Simulation summary

| Formula | Symmetry | Case | Theory | Result |
|---|---|---|---|---|
| FeMoF₆ | #74 | - | r²SCAN+U | mass per unit volume 2.89 g cm⁻³ |
| Li₃Fe₂IrAs₃ | #59 | - | DFT (r2SCAN) | mass per unit volume 6.48 g cm⁻³; decomposition energy ΔEd (compound minus competing phases) 62 meV atom⁻¹; cohesive energy 3.80 eV/atom; DOS at EF 0.19 per eV per atom |
| NiAs-type titanium monoselenide | - | - | DFT (r2SCAN) | mass per unit volume 5.83 g cm⁻³; cohesive energy 4.85 eV/atom; DOS at EF 0.565 per eV per atom |
| BeGeW2Te6 | P312 | - | r²SCAN+rVV10 | mass per unit volume 7.50 g cm⁻³; decomposition energy ΔEd (compound minus competing phases) 51 meV atom⁻¹; cohesive energy 4.10 eV/atom |
| CoPd₃ | #187 | - | DFT (r2SCAN) | mass per unit volume 11.13 g cm⁻³; decomposition energy ΔEd (compound minus competing phases) 39 meV atom⁻¹; cohesive energy 4.24 eV/atom; DOS at EF 1.01 per eV per atom |
| W2RuSi3 | P4mm | - | DFT (r2SCAN) | mass per unit volume 11.22 g cm⁻³; decomposition energy ΔEd (compound minus competing phases) 158 meV atom⁻¹; cohesive energy 6.26 eV/atom; DOS at EF 0.32 per eV per atom |
| NbCo₂CdP₃ | #129 | - | r²SCAN+rVV10 | mass per unit volume 6.76 g cm⁻³; decomposition energy ΔEd (compound minus competing phases) 213 meV atom⁻¹; cohesive energy 4.51 eV/atom; DOS at EF 0.25 per eV per atom |
| SrYGaTe₄ | #13 | - | DFT (r2SCAN) | mass per unit volume 5.06 g cm⁻³; decomposition energy ΔEd (compound minus competing phases) 94 meV atom⁻¹; cohesive energy 3.80 eV/atom |
| Sc₂Te | #194 | - | r²SCAN+rVV10 | mass per unit volume 4.65 g cm⁻³; decomposition energy ΔEd (compound minus competing phases) 240 meV atom⁻¹; cohesive energy 4.35 eV/atom; DOS at EF 0.55 per eV per atom |
| Ni₃P₂ | #63 | spin-unpolarized | r²SCAN+rVV10 | mass per unit volume 6.43 g cm⁻³; cohesive energy 4.78 eV/atom; DOS at EF 0.555 per eV per atom |
| NbAuSn₂ | #166 | - | DFT (r2SCAN) | mass per unit volume 10.59 g cm⁻³; decomposition energy ΔEd (compound minus competing phases) 269 meV atom⁻¹; cohesive energy 3.98 eV/atom; DOS at EF 0.52 per eV per atom |
| CuMgMnPtSe4 | P-4m2 | - | r²SCAN+rVV10 | mass per unit volume 5.95 g cm⁻³; decomposition energy ΔEd (compound minus competing phases) 108 meV atom⁻¹; cohesive energy 3.96 eV/atom; DOS at EF 0.26 per eV per atom |
| SiCO₄ | #119 | - | r²SCAN+rVV10 | mass per unit volume 2.42 g cm⁻³; decomposition energy ΔEd (compound minus competing phases) 208 meV atom⁻¹; cohesive energy 6.00 eV/atom |
| BiScSnO₅ | #62 | - | r²SCAN+rVV10 | mass per unit volume 6.97 g cm⁻³; decomposition energy ΔEd (compound minus competing phases) 145 meV atom⁻¹; cohesive energy 5.31 eV/atom |
| Ba₃V₄Ag₃ | #12 | - | DFT (r2SCAN) | mass per unit volume 5.75 g cm⁻³; decomposition energy ΔEd (compound minus competing phases) 223 meV atom⁻¹; cohesive energy 3.28 eV/atom; DOS at EF 0.74 per eV per atom |
| Ti6CuGa | P4/mmm | - | DFT (r2SCAN) | mass per unit volume 5.43 g cm⁻³; decomposition energy ΔEd (compound minus competing phases) 79 meV atom⁻¹; cohesive energy 4.49 eV/atom; DOS at EF 0.93 per eV per atom |
| InTaF₃ | #1 | - | DFT (r2SCAN) | mass per unit volume 6.60 g cm⁻³; decomposition energy ΔEd (compound minus competing phases) 67 meV atom⁻¹; cohesive energy 5.04 eV/atom; DOS at EF 0.14 per eV per atom |
| Ti₄Mn₂C₅As | #194 | - | DFT (r2SCAN) | mass per unit volume 5.69 g cm⁻³; cohesive energy 6.19 eV/atom; DOS at EF 0.227 per eV per atom |
| TlCaF₅ | #15 | - | r²SCAN+rVV10 | mass per unit volume 4.74 g cm⁻³; decomposition energy ΔEd (compound minus competing phases) 90 meV atom⁻¹; cohesive energy 4.21 eV/atom |
| LaV3SiBi | Pmmn | - | DFT (r2SCAN) | mass per unit volume 7.04 g cm⁻³; decomposition energy ΔEd (compound minus competing phases) 87 meV atom⁻¹; cohesive energy 4.84 eV/atom; DOS at EF 0.52 per eV per atom |
| NbMn₂Co₃B₃ | #51 | - | DFT (r2SCAN) | mass per unit volume 7.61 g cm⁻³; cohesive energy 5.46 eV/atom; DOS at EF 0.299 per eV per atom |
| CuC₅ | #63 | - | r²SCAN+rVV10 | mass per unit volume 3.48 g cm⁻³; decomposition energy ΔEd (compound minus competing phases) 350 meV atom⁻¹; cohesive energy 6.76 eV/atom; DOS at EF 0.13 per eV per atom |
| Mg₄VO₅ | #12 | - | r²SCAN+U | mass per unit volume 4.00 g cm⁻³; decomposition energy ΔEd (compound minus competing phases) 4 meV atom⁻¹ |
| Nb₂MoTe₄ | #2 | - | r²SCAN+rVV10 | mass per unit volume 6.91 g cm⁻³; decomposition energy ΔEd (compound minus competing phases) 51 meV atom⁻¹; cohesive energy 4.64 eV/atom; DOS at EF 0.36 per eV per atom |